Simulation summary

At the HSE06 on r²SCAN geometries level, a Ga atom (neighbours O at 1.86, 1.87, 2.00 and 2.09 Å; nearest metal Ga at 3.01 Å; 1.81 Å from the defect) with the most spin in its sphere at an O vacancy (charge +1; the missing O was bonded to 3 Ga; nearest metals Ga at 1.8 Å, Ga at 2.0 Å, Ga at 2.2 Å, Ga at 3.1 Å and Zn at 3.1 Å) in a-InGaZnO (In:Ga:Zn = 1:4:1) (remark: not checked against measurements; a learned potential made the glass; it may ionize in a larger cell; this method's Ga and In couplings were 30 to 70% too small in two measured radicals; the isotropic part lacks core polarization; this form is never the stable one in HSE06) shows a ⁶⁹Ga isotropic hyperfine coupling constant of 2403 MHz, a ⁶⁹Ga principal HFCC (smallest in magnitude) of 2351 MHz, a principal ⁶⁹Ga hyperfine coupling constant of intermediate magnitude of 2354 MHz and a ⁶⁹Ga hyperfine principal value (largest in magnitude) of 2504 MHz. According to harmonic transition-state theory on r²SCAN+rVV10//rev-vdW-DF2, *SiBr(CH3)3 → *Si(CH3)3 + *Br over Mo(110) (remark: the same calculation in rev-vdW-DF2 missed its lab check on barriers) has a lg(k_fwd/s⁻¹) at 200 °C of 9.5, a lg(k_fwd/s⁻¹) at 300 °C of 10.0, a lg(k_fwd/s⁻¹) at 400 °C of 10.3, a log10 of the reverse reaction rate per site in s⁻¹ at unit coverages and 300 °C of -5.8 and a base-10 logarithm of the reactive sticking coefficient at 300 °C of 0.0. At the r²SCAN on r²SCAN+rVV10 geometries level, a surface Ru atom (bonded to 9 Ru, and to Si of the adsorbate; level with the adsorbate-free surface's top heavy atom; one of 2 alike) beside intact adsorbed SiCl2 on bare Ru(0001) (coverage 0.99 per nm²) (remark: at best metastable, as a reacted form is lower) shows a ground-state partial charge on Ru from Bader analysis of -0.28 e and a Bader atomic charge q(Ru) in the core-hole final state, hole charge counted of -0.55 e. At the ωB97M-V//ωB97X-D3(BJ) level, the gas-phase dissociation CoCl2(OH) → CoCl2 + OH (remark: not checked against measurements) shows a 0 K bond dissociation energy of 1.72 eV. According to PBEsol on HSE06 geometries, the hafnium self-interstitial in monoclinic hafnia (charge +1, spin 1/2, about C1 symmetry, nucleus: Hf with 7 O at 2.04 to 2.25 Å, 5.26 Å from the atom with the most spin) (remark: hardly checked against measurements for such a metal; the orbital term is left out, and may be large; the isotropic part lacks core polarization) has a ¹⁷⁷Hf Fermi contact hyperfine interaction of 15.0 MHz and a ¹⁷⁷Hf dipolar HFC A_dip (A∥ = A_iso + 2A_dip) of 0.50 MHz. At the optB88-vdW//rev-vdW-DF2 level, the decomposition of chemisorbed or physisorbed SiCl2I to surface-bound SiCl2 and I on Ni/Si-terminated NiSi(111) (remark: not checked against measurements) shows a ΔE_rxn (species adsorbed separately) of -0.64 eV. According to optB86b-vdW, 2L SnSe2 (parallel, AbC AbC) (anion positions in capital letters, lowest atomic plane first) (remark: not checked against measurements) has a VBM relative to the vacuum level above of -6.056 eV and a vacuum-aligned CBM (top-side vacuum reference) of -5.496 eV. At the HSE06-D3(BJ)//r²SCAN+rVV10 level, the etch step (*Si)SiF3 + HF(g) + H2O(g) → *SiH + H2O(g) + SiF4(g) (HF breaking the last Si-Si back bond, with H2O as the proton's relay; once the site has reacted with 2 HF) on Si0.5Ge0.5(100)-(2×1) with its dimer atoms each bearing one H (Si site starting with three Si–F bonds (1.58, 1.59, 1.59 Å) and one Si–Si bond (2.33 Å), 1.22 nm² periodic cell) (remark: r2SCAN+rVV10 missed its lab check on barriers; one random arrangement of the alloy) shows an energy barrier from the adsorbed state of 1.27 eV, an energy of the transition state relative to the isolated reactants of 0.56 eV and a reverse activation energy from the adsorbed products of 2.40 eV. According to HSE06, NiPdTe [Pnma] (r2SCAN structure, axes b < c < a) has an average carrier speed at the Fermi level of 5.68 ×10⁵ m/s. At the HSE06 level, the oxygen interstitial in beta-silicon nitride (charge +1, spin 1/2, about C1 symmetry, nucleus: N with 3 Si at 1.75 Å, 2.72 Å from the atom with the most spin) shows an isotropic part of the nitrogen-14 hyperfine tensor of 6.83 MHz, a dipolar hyperfine coupling T of ¹⁴N (A∥ = A_iso + 2T) of 3.69 MHz, a ¹⁴N nuclear quadrupole coupling constant of -1.83 MHz, a η of 0.10, a Voronoi spin population of the atom of 0.063 electrons and a site-projected net spin of s character (PAW sphere) of 0.003 electrons. According to transition-state theory on r²SCAN+rVV10 (no better than guessing on published processes), the initial uptake of pentakis(dimethylamido)tantalum after the inhibitor acetic acid (100 Pa; a layer with a one-molecule gap in each cell wherever it stays, which leaves SiOCH with none) on bare Cu(111) vs. methylated amorphous SiO2 standing in for SiOCH, σ(Si-CH3) = 2.8 nm⁻², σ(OH) = 1.4 nm⁻² (gas-phase precursor at a pressure of 10 Pa) (remark: this method missed its lab check on sticking probabilities; first steps on ideal surfaces, not a film's selectivity; one patch of a glass that a learned potential made; the slab may have a lower form; this approach missed its lab check on selectivity; uptake on Cu(111) is rough) has a log10 of the uptake rate ratio of Cu(111) to SiOCH at 150 °C of -16.1, a log10 of the uptake rate ratio of Cu(111) to SiOCH at 250 °C of -14.1 and a log10 of the uptake rate ratio of Cu(111) to SiOCH at 350 °C of -12.7. According to ωB97M-V//ωB97X-D3(BJ), the electron-induced dipolar dissociation of gaseous GaHBr into Br⁻ and GaH⁺ (remark: not checked against measurements) has a thermodynamic energy threshold E_thr at 0 K of 7.45 eV.